Computed values

We ran DFT (LDA) on K₂TeCl₃I₃ (R3m) (remark: doubtful: it includes the strain energy of another functional's geometry) and found that its heat of formation is -1.42 eV per atom. We ran PET-MAD-S 1.6 (machine-learned potential) on PbTaCSn (R3m) (remark: doubtful: it includes the strain energy of another functional's geometry) and found that its heat of formation is 0.28 eV per atom. When the lutetium scandium oxide LuScO₃ (P3m1) is calculated with DFT-PBE, the heat of formation is -3.52 eV per atom. We ran TPSS on B₃Al₂Sb₅ (C2) (remark: doubtful: it includes the strain energy of another functional's geometry) and found that its heat of formation is 0.29 eV per atom. When the scandium indium nitride Sc₂InN₃ (P3̄m1) is calculated with LAK (remark: doubtful: it includes the strain energy of another functional's geometry), the heat of formation is -1.38 eV per atom. We ran DFT-PBE on RuCoAg2 (Fm-3m) and found that its heat of formation is 0.73 eV per atom. When Pb₅HgSe₅Te (P3m1) is calculated with LAK (remark: doubtful: it includes the strain energy of another functional's geometry), the heat of formation is -0.39 eV per atom. When SiGe (Cm) is calculated with MS2 (remark: doubtful: it includes the strain energy of another functional's geometry), the heat of formation is 0.02 eV per atom.